Simulation summary

crystal, case, functional, remark, spin density integrated over the atom's Voronoi cell [electrons]
diamond cubic Si, "complex formed by germanium at a substitutional site and gold at a substitutional site, charge 0, spin 3/2, about C3v symmetry, nucleus: Si with 4 Si at 2.36 Å, 5.94 Å from the atom with the most spin, mean of 6 alike", r²SCAN on HSE06 geometries, the ground state is unsure, 0.035